First-principles data

| crystal | symmetry | theory | bulk modulus [GPa] |
|---|---|---|---|
| Ni6PdMn | P4/mmm, no. 123 | MACE-MPA-0 (machine-learned potential) | 184 |